Computed values

O vacancy near the interface of amorphous HfO2 on monolayer WSe2, 4.6 Å into the amorphous HfO2 from interface 1, at a site bonded to 4 Hf by HSE06+D3(BJ) (remark: one site in one model) → net spin moment (charge state +2) 0.00 μB, shortest distance across the vacancy, Hf-Hf (charge state +2) 3.31 Å
beta-Si3N4 in P63/m, Mg on Si's site next to P on Si's site, charge 0, spin 1/2, about C1 symmetry, nucleus: Si with 4 N at 1.73 to 1.74 Å, 3.31 Å from the atom with the most spin by PBEsol on HSE06 geometries (remark: the isotropic part lacks core polarization) → isotropic ²⁹Si hyperfine coupling a 4.74 MHz, axial ²⁹Si hyperfine coupling b (A∥ = a + 2b) -0.40 MHz
Ir in Fm-3m, Ir vacancy at the 1/2⟨110⟩ 60° dislocation, Burgers vector 1/2⟨110⟩, line along ⟨110⟩, glide plane (111), one defect per 8.1 Å of line by PBEsol → distance of its best site from the core's centre 3.6 Å
clean monoclinic HfO2(001) slab, surface Hf atom (bonded to 6 O; 0.8 Å below the adsorbate-free surface's top heavy atom) beside intact adsorbed AlMe2(OiPr), coverage 0.95 per nm² by HSE06 ΔSCF on r2SCAN+rVV10 geometries (remark: its lab check passed, but had no case like this; the surface is metastable, as it has a lower form; its calibration, in a metal, may not carry over; at best metastable, as a reacted form is lower; a bond of the surface opens; less sure for a transition metal in a compound) → core-level Hf 4f7/2 binding energy (from the vacuum level of the adsorbate-free surface, calibrated to one measured line) 22.09 eV
O interstitial defect in the vicinity of the orthorhombic Hf0.5Zr0.5O2(100)/a-SiO2 interface, 0.8 Å into the amorphous SiO2 from interface 2, bonded to 1 O + 1 Si at charge +2, bonded to 1 Hf + 2 Si at charge -2 by HSE06 (remark: one site in one model; this method missed its lab check; includes rebonding) → vertical level above valence band of orthorhombic Hf0.5Zr0.5O2 (charge +1 to 0) 3.96 eV, relaxation energy after the vertical transition (charge +1 to 0) 2.48 eV, mass-weighted displacement ΔQ between the charge states (+1/0) 5.2 amu^½ Å
Si in Fd-3m, positive (interstitial-type) Frank partial with an As interstitial, Burgers vector 1/3⟨111⟩, line along ⟨110⟩, fault plane (111), core structure: 5/7 ring, with every atom fourfold, one defect per 15.4 Å of line by r2SCAN (remark: not checked against measurements) → transition level above the bulk valence band (+3/0, in the bulk) 0.16 eV, transition level above the bulk valence band (0/-1, in the bulk) 0.51 eV
wurtzite GaN, P replacing N paired with a N vacancy, net spin 1 μB at charge 0 and 0 μB at charge -1 by HISS (remark: such values missed their lab check) → emission width at 0 K (hole capture at charge -1) 0.41 eV
wurtzite CdS, Br replacing S by DD-RSH-CAM (remark: this method missed its lab check) → highest stable charge 1 e, lowest stable charge 0.00 e
splitting of SiH2(CH3)2* into co-products SiH2CH3* and CH3* on the (110) face of tungsten by r2SCAN+rVV10//rev-vdW-DF2 (remark: not checked against measurements) → reaction energy (each species adsorbed separately) -0.76 eV
rupture of the Si–Br bond of the post-halogen-etch silicon model cluster Si(SiH3)3–Br by HF(aq), 3 further explicit waters, etchant at 1 mol/L, associative path by LC-ωPBE-D3(BJ)/SMD//B3LYP-D4 (remark: this method missed its lab check) → Gibbs energy of the first transition state relative to the separated reactants (Si-F forms and 2 H transfers, 25 °C) 32.1 kJ/mol
substitutional F at the O site in a-InGaZnO with In:Ga:Zn = 1:4:1, at an O site originally bonded to Ga at 1.91 Å, Zn at 1.92 Å, In at 2.44 Å by HSE06 (relaxed in HSE06) (remark: a learned potential made the glass; not checked against measurements; one site in one model) → Fermi level, counted upwards from the conduction band minimum, at which the ion takes two electrons and parts into a neutral O vacancy and a distant ion (charge +1) 0.36 eV
OsAl in Pm-3m, free-standing 1.21 nm diameter [110] nanowire, 36 atoms per repeat, as Al18Os18 by r2SCAN (remark: magnetic here, unlike the bulk, perhaps spuriously; functionals differ widely on its moments) → largest atomic magnetic moment 0.72 μB, lowest atomic magnetic moment (negative if opposed to the largest) -0.01 μB, net sum of the atomic magnetic moments (per 36-atom cell) 3.15 μB